DFT results

Compound & Space group & System & Method & Remark & Result \\
\hline
tetragonal Sr$_{2}$Cu$_{6}$P$_{5}$ & I4/mmm & arsenic substitutional on phosphorus (As$_\text{P}$) (site 3 of 3), 10% As & DFT-r2SCAN & - & density of states N(E) averaged over approximately E$_{F}$ ± 0.4 eV 0.203 states/eV per atom \\
orthorhombic TaNb$_{2}$N$_{3}$ & Amm2 & neutral vacancy on the tantalum sublattice (V$_\text{Ta}$), 30-atom cell & DFT-PBE & - & density of states N(E) averaged over approximately E$_{F}$ ± 0.4 eV 0.228 states/eV per atom \\
cubic Au$_{4}$Al$_{7}$Ga & P$\bar{4}$3m & - & DFT-PBE & - & density of states N(E) averaged over approximately E$_{F}$ ± 0.4 eV 0.324 states/eV per atom; ΔH$_{mix}$ relative to AuGa$_{2}$ (Fm$\bar{3}$m) and AuAl$_{2}$ (Fm$\bar{3}$m) 3.733 meV per atom \\
hexagonal SnGe$_{3}$ & P6$_{3}$mc & aluminum substitutional on tin (Al$_\text{Sn}$), 12.5% Al & DFT-PBEsol & - & density of states N(E) averaged over approximately E$_{F}$ ± 0.4 eV 0.120 states/eV per atom \\
brunogeierite (GeFe$_{2}$O$_{4}$) & - & neutral vacancy on the germanium sublattice (V$_\text{Ge}$), 28-atom cell & WC & - & density of states N(E) averaged over approximately E$_{F}$ ± 0.4 eV 0.687 states/eV per atom; near-E$_{F}$ spin polarization -37.62 %; total magnetic moment per cell 31.77 μ_B; maximum atom-resolved spin moment 3.550 μ_B \\
trigonal Ta$_{3}$NbV$_{2}$N$_{6}$ & P3 & - & DFT-PBE & - & density of states N(E) averaged over approximately E$_{F}$ ± 0.4 eV 0.205 states/eV per atom; ΔH$_{mix}$ relative to TaVN$_{2}$ (P$\bar{6}$) and TaNbN$_{2}$ (P$\bar{6}$) 14.15 meV per atom \\
monoclinic Ta$_{5}$NbN$_{3}$ & Cm & - & r2SCAN+D3(BJ)-ATM & - & density of states N(E) averaged over approximately E$_{F}$ ± 0.4 eV 0.345 states/eV per atom \\
cubic PtZn$_{2}$ & Fm$\bar{3}$m & gold substitutional on platinum (Au$_\text{Pt}$), 1 in 8 & DFT-PBEsol & - & density of states N(E) averaged over approximately E$_{F}$ ± 0.4 eV 0.327 states/eV per atom \\
Ta4Nb4C5P3 & Cm & - & rev-vdW-DF2 & - & density of states N(E) averaged over approximately E$_{F}$ ± 0.4 eV 0.655 states/eV per atom \\
WVC2 & Pmm2 & Cr substituting for V, 25% Cr & DFT-r2SCAN & doubtful & density of states N(E) averaged over approximately E$_{F}$ ± 0.4 eV 0.503 states/eV per atom \\
orthorhombic RuMo$_{2}$IrSi$_{8}$ & Cmmm & - & DFT-r2SCAN & - & density of states N(E) averaged over approximately E$_{F}$ ± 0.4 eV 0.379 states/eV per atom \\
Fe3Ni2 & P4/mmm & Co substituting for Ni (site 2 of 2), 25% Co & DFT (LDA) & - & density of states N(E) averaged over approximately E$_{F}$ ± 0.4 eV 1.160 states/eV per atom; near-E$_{F}$ spin polarization -16.93 %; total magnetic moment per cell 17.93 μ_B; maximum atom-resolved spin moment 2.542 μ_B \\
trigonal WMoN$_{2}$ & P3m1 & neutral vacancy on the molybdenum sublattice (V$_\text{Mo}$) (site 1 of 2), 32-atom cell & DFT-PBE & - & density of states N(E) averaged over approximately E$_{F}$ ± 0.4 eV 0.426 states/eV per atom \\
Mo7W & Im-3m & Au substituting for W, 1 in 4 & TPSS & doubtful: the average over energy may be far from the value at the Fermi level itself, and can even change the other way & density of states N(E) averaged over approximately E$_{F}$ ± 0.4 eV 0.664 states/eV per atom \\
Sn2Re2AsS7 & Cm & middle pair & DFT-r2SCAN & - & density of states N(E) averaged over approximately E$_{F}$ ± 0.4 eV 0.247 states/eV per atom \\
orthorhombic VTi$_{3}$Si$_{4}$ & Pmmm & - & DFT-PBEsol & - & density of states N(E) averaged over approximately E$_{F}$ ± 0.4 eV 0.644 states/eV per atom \\